Simulation summary

DD-PBE0 on HSE06 geometries gives the Ba_{Hf}–W_{Hf} complex in m-hafnium(IV) oxide (charge +1, spin 1/2, about C1 symmetry, nucleus: Hf with 8 O at 2.02 to 2.88 Å, 2.17 Å from the atom with the most spin) (remark: a lower, rearranged state exists; the isotropic part lacks core polarization) a ¹⁷⁷Hf Fermi contact hyperfine interaction of -9.69 MHz and a ¹⁷⁷Hf anisotropic hyperfine parameter b (A∥ = a + 2b) of -0.56 MHz. r2SCAN+rVV10 predicts that the band of the bend of OH bonded to Si (the lower in wavenumber of 2 such; one mode per cell) at the reacting site after the step O-SiMe3* + SiH(NMe2)3 → O-SiH(NMe2)2* + SiMe3(NMe2) (earlier: SiMe3(NMe2) binds at O-H and loses NMe2 as HNMe2) on α-cristobalite SiO2(101) with a single-silanol density of 4.9 nm⁻² (1.6 nm² supercell) (remark: not checked against measurements; the product may have lower forms) has an I_IR per cell (E ⊥ surface) of 27 km/mol. DD-PBE0 on HSE06 geometries gives Mn on Sn's site in rutile SnO2 [P42/mnm] (charge +1, spin 2, about C2v symmetry, nucleus: Sn with 6 O at 2.05 to 2.11 Å, 3.59 Å from the atom with the most spin, mean of 2 alike) a net spin within the atom's Voronoi cell of 0.002 electrons. LC-ωPBE-D3(BJ)/SMD//B3LYP-D4 predicts that the aqueous cleavage of the Si-N bond of SiCl(OH)2-NHSiH3 (a cluster model of nitride with leftover Cl) by HF with H3PO4 (extra explicit H2O: 3, etchant: 1 mol/L, preassociated, mechanism: associative) (remark: this method missed its lab check) has a G_rel of the reactant complex (RC) at 25 °C, with the infinitely separated reactants set to zero of 14.6 kJ mol⁻¹, a Gibbs free energy of the first intermediate (adduct) relative to the separated reactants at 25 °C of 46.3 kJ mol⁻¹, a ΔG of the second intermediate vs. separated reactants (adduct, 25 °C) of 13.2 kJ mol⁻¹, a Gibbs free energy at 25 °C of the 3rd activated complex (Si-F bond making plus 2 hydrogen transfers) minus that of the isolated reactants of 45.3 kJ mol⁻¹, a Gibbs energy of the third reaction intermediate (adduct) minus the summed Gibbs energies of the individual reactants at 25 °C of -17.3 kJ mol⁻¹ and a ΔG‡ of TS4 (Si–O bond scission) measured from the separated reactants at 25 °C of 27.8 kJ mol⁻¹. PBEsol predicts that diffusion of the interstitial H along the coincidence interface of Al3Sc(111) with Si-terminated 3C-SiC(111) (lattices matched 4:13 by surface cells, in-plane rotation 13.9°, SiC lattice strained to fit by 4.1% and 4.1%) (remark: the same calculation in r2SCAN missed its lab check; an idealized interface) has a migration barrier along [10-1] of 0.65 eV, a migration barrier along [-12-1] of 0.65 eV, a migration barrier along the easiest direction, referenced to bulk of 0.45 eV and a migration barrier in the easiest direction minus the bulk's, plus the segregation energy of -0.29 eV. ωB97M-V/SMD//B3LYP-D4 gives the second transition state in the aqueous cleavage of the Si-H bond of Si(OH)-H on an edge of a ten-atom cage cut from silicon and capped with H, as on a (100) face (a cluster model of silicon) by NH2O⁻ (3 further explicit waters, etchant at 1 mol/L, associative path; at this point: Si-H breaks and 2 H transfers) a WBI(Si–H_leaving) of 0.21, an IAO partial charge of the central Si of 1.03 e and an intrinsic atomic orbital (IAO) charge of the departing hydrogen of -0.32 e. HSE06 predicts that the Hf_{Al}–Zn_{Al} complex in α-aluminum(III) oxide (charge +1, spin 1/2, about C1 symmetry, nucleus: Zn with 6 O at 1.91 to 2.19 Å, part of the defect, 1.95 Å from the atom with the most spin) (remark: HSE06, which gave the structure, may spread the hole too far; the isotropic part lacks core polarization) has an a_iso(⁶⁷Zn) of -68.4 MHz and a ⁶⁷Zn anisotropic hyperfine constant b (A∥ = a + 2b) of 15.6 MHz. rev-vdW-DF2 gives the reaction MoBr4* → MoBr3* + Br* on Mo(110) precovered with 10.7 Si per nm² (1.12 nm² cell) (remark: this method missed its lab check on clean surfaces' barriers; the clean surface's value is doubtful; no saddle was found on the path) a change in energy of the proposed path's highest point on going from the clean to the covered surface, both measured from the gas of 3.93 eV. rev-vdW-DF2 gives an ordered monolayer of the carboxylic acid C5H10O2 (R-COOH → RCOO* + ½ H2, R = butyl) on clean Pt(111) single-crystal surface (surface density 4.28 molecules per nm², 2 in each cell) (remark: this kind of calculation missed its lab check) a monolayer thickness (top atom of the uncoated surface to top atom of the molecules, excluding H) of 6.1 Å. PBEsol on rescaled r2SCAN geometries predicts that cleavage through a sheet of W on Ir sites in the (111) plane of Ir [Fm-3m] (3.91 W per nm² or 1 per 4 primitive cells of the plane, neutral cell, cut between atomic planes 2.22 Å apart) (remark: not checked against measurements) has a relaxed W_sep (total for the two surfaces) of 5.61 J/m². HSE06 predicts that Ge on Si's site near the interface of pseudomorphic Si0.5Ge0.5 on Si(001) (2.0 Å into Si from interface 1, 4-fold Si-coordinated site) (remark: one site in one model) has a net spin magnetic moment in charge state 0 of 0.00 μB, a distance from the Ge atom to its nearest bonded neighbor, Si, in the 0 charge state of 2.393 Å and a net atomic charge on the Ge atom from IAO population analysis, charge state 0 of -0.09 e. one-shot HSE06 on r2SCAN+rVV10 orbitals and geometries gives an unsupported (001) nanosheet comprising 6 cationic layers of orthorhombic Pca21-Hf0.5Zr0.5O2 (each surface takes up 1 H2O per 26 Å² cell, polar direction c, Hf and Zr ordered in alternate layers, face polarities refer to the film as cut) (remark: not checked against measurements; the film left that phase as it relaxed, and what it became depends on the search) a slab energy in excess of the bulk crystal and free H2O at 0 K, divided by the total area of both surfaces of 0.391 J/m² and a relative energy (references: bulk monoclinic P21/c and free H2O, 0 K) of 174.2 meV per cation. r²SCAN predicts that Ge on Hf's site near the interface of amorphous HfO2 on amorphous SiO2 (0.1 Å into the amorphous HfO2 from interface 2, at a site bonded to 7 O) (remark: one site in one model; not converged with the cell's size; the same calculation in HSE06 missed its lab check) has a Hubbard U of the defect level, U_eff, with q = 0 as the middle charge state of 3.45 eV. r²SCAN predicts that cadmium(II) telluride [F-43m] (strained along the (110) plane normal, no lateral cell relaxation) has a P-wave modulus M at small strain of 63 GPa. PBEsol on r2SCAN geometries predicts that aluminum on the silver sublattice at the γ_us configuration for (111) slip by 1/6[11-2] in metallic silver [Fm-3m] (remark: not checked against measurements) has a fault segregation energy on the r2SCAN ground-state site near the fault, not the most stable site in this method, negative means binding of 0.003 eV. r2SCAN+rVV10 predicts that the etch step *OH + *OH → *O + H2O(g) (H2O forming from OH and a neighbouring OH; once the site has reacted with 2 HBr) on clean (101) face of anatase-phase TiO2 (1.16 nm² supercell) has a change in outward dipole moment per cell from the initial surface to the transition state of -0.04 e Å, an E_HOMO of the reacted slab (E_vac = 0, any gas product removed) of -7.30 eV, a vacuum-aligned lowest unoccupied level of the product slab, free of gaseous products of -5.44 eV and a change in supercell dipole along the outward surface normal, from the pre-reaction surface to the post-reaction surface free of gaseous products of 0.07 e Å.